Simulation summary

r2SCAN run on cubic AuPdYCa in F-43m finished: Ca 3d projected DOS at the Fermi level (states/eV per Ca atom) = 0.35, Y 4d projected DOS at the Fermi level (states/eV per Y atom) = 0.90, Pd 4d projected DOS at the Fermi level (states/eV per Pd atom) = 0.15, Au 5d projected DOS at the Fermi level (states/eV per Au atom) = 0.065
r2SCAN run on monoclinic Ag2RhSr2 in C2/m finished: Sr 4d projected DOS at the Fermi level (states/eV per Sr atom) = 0.37, Rh 4d projected DOS at the Fermi level (states/eV per Rh atom) = 0.50, Ag 4d projected DOS at the Fermi level (states/eV per Ag atom) = 0.044
r2SCAN run on tetragonal Sn4Ag3PtSr2 in P-4m2 finished: Sr 4d projected DOS at the Fermi level (states/eV per Sr atom) = 0.44, Pt 5d projected DOS at the Fermi level (states/eV per Pt atom) = 0.40, Ag 4d projected DOS at the Fermi level (states/eV per Ag atom) = 0.071, Sn 5s projected DOS at the Fermi level (states/eV per Sn atom) = 0.068, Sn 5p projected DOS at the Fermi level (states/eV per Sn atom) = 0.54
r2SCAN run on monoclinic CrVSi4 in C2/m finished: V 3d projected DOS at the Fermi level (states/eV per V atom) = 1.13, Cr 3d projected DOS at the Fermi level (states/eV per Cr atom) = 0.88, Si 3p projected DOS at the Fermi level (states/eV per Si atom) = 0.068